First-principles data

Formula & Symmetry & Method & Remark & Magnetic moment [Bohr magnetons per atom] \\
\hline
HfAuAl & P-62m & DFT-r2SCAN & - & 0.00 \\
LiGaSi2O6 clinopyroxene & C2/c & DFT-r2SCAN & - & 0.00 \\
Cu3Zr5Te12 & P-3m1 & DFT-r2SCAN & - & 0.00 \\
B2SeS & R-3m & DFT-r2SCAN & - & 0.00 \\
LaNiPb & I4_1md & DFT-r2SCAN & - & 0.00 \\
Zn2SiO4 & I-42d & DFT-HSE06 & - & 0.00 \\
LaNiSi & I4_1md & r2SCAN+rVV10 & - & 0.00 \\
AuGeP & R3m & optB86b-vdW & - & 0.00 \\
Pt2Ga3 & P-3m1 & rev-vdW-DF2 & - & 0.00 \\
TlPbTe2Cl2 & P4mm & r2SCAN+rVV10 & - & 0.00 \\
NaSr3N & P6_3/mmc & r2SCAN+rVV10 & - & 0.00 \\
Na3H(CN2) & P6_3/mmc & DFT-HSE06 & - & 0.00 \\
BaGa2O4 & I-4 & DFT-PBEsol & - & 0.00 \\
PbIBr (lead bromide iodide) & P2_1/m & r2SCAN+rVV10 & - & 0.00 \\
KBe2Br3Cl2 & Cm & r2SCAN+rVV10 & - & 0.00 \\
YBeCl & P-3m1 & r2SCAN+rVV10 & - & 0.00 \\
UHf3C4 & I4/mmm & DFT-r2SCAN & - & 0.00 \\
CsAg3S2 & C2/m & DFT-r2SCAN & - & 0.00 \\
Y2Ru3Ga & R-3m & DFT-r2SCAN & the magnetic order is undecided & 0.33 \\
ZrNi2Si2 & I4/mmm & DFT-PBEsol & - & 0.00 \\
WRu2B5 & P3m1 & DFT-r2SCAN & - & 0.00 \\
HgPbP14 & Pnma & DFT-r2SCAN & - & 0.00 \\
KAg2As & Pmmn & DFT-r2SCAN & - & 0.00 \\
Pb2OClF & Cmme & DFT-r2SCAN & - & 0.00 \\
Ca4Cu2P3I & P-3m1 & DFT-r2SCAN & - & 0.00 \\
MgZrNi2Bi2 & I-42d & r2SCAN+rVV10 & - & 0.00 \\
LiMg2Pd2Sb2 & P-4m2 & DFT-r2SCAN & - & 0.00 \\
HfS & P63/mmc & DFT-r2SCAN & - & 0.00 \\
CsSbAsF7 & P1 & DFT-r2SCAN & - & 0.00 \\
HfZrCl6 & P-31m & r2SCAN+D4 & - & 0.00 \\
Rb2KBiF6 & C2/m & DFT-HSE06 & - & 0.00 \\
TaSb & Pnma & DFT-r2SCAN & - & 0.00 \\